Task: estimate the DFT (PBEsol) result for cubic Pd-Ag-Zn compound PdAgZn₂ (space group Fm3̄m).
Answer: softest optical mode frequency at q = 0 (negative if unstable) 123.0 cm^-1, electron-phonon mass enhancement parameter λ 0.360 and electronic MFP λ_e (T = 300 K) 13.29 nm

Task: estimate the HSE12s result for Ca2ZrSnN4 (space group P2/m) (remark: without LO-TO splitting).
Answer: highest phonon wavenumber at q = 0 (without LO–TO splitting) 651 cm^-1